Computed values

NiSi2V5 (space group P-4m2) by PBEsol -> softest optical mode frequency at q = 0 (negative if unstable) 156.6 cm-1
C9H8BrNO (space group P-1) by r2SCAN+D3(BJ) -> orientationally averaged effective hole mass (harmonic average) 3.262 mₑ